SG4 run on tetragonal Sc₄ZrNi₅ (P4/mmm) finished: calculated energy gap = 0.0 eV
HSE06 run on ZnY2Pd3 (P4/mmm), +2% biaxial strain in the (001) plane finished: calculated energy gap = 0.0 eV
N12-SX run on Ge2SeTe, sheet, +0.75% biaxial strain in its plane (remark: doubtful: it relaxed to a cell whose proportions differ from the given one's by over 8%) finished: calculated energy gap = 1.4 eV
HSE06 run on monoclinic Sr₂RuAuZn₆ (C2/m) (remark: doubtful) finished: calculated energy gap = 0.0 eV